the Ru-Cu-Al compound Ru2CuAl3 [Cmmm] was studied in LAK, where its density of states within about 0.4 eV of the Fermi level equals 0.277 states/eV per atom.
Within revTPSS, the Au-In-Bi compound Au2In2Bi [P-3m1] is found to have a density of states within about 0.4 eV of the Fermi level of 0.409 states/eV per atom.
Within rev-vdW-DF2, a sheet of InSb2Te4 (two layers, turned 180°, Te over Te) is found to have a calculated band gap of 0.00 eV.
Ca2Cu3Ga [R-3m] was studied in PBEsol, where its volume equals 17.3 Å³ per atom.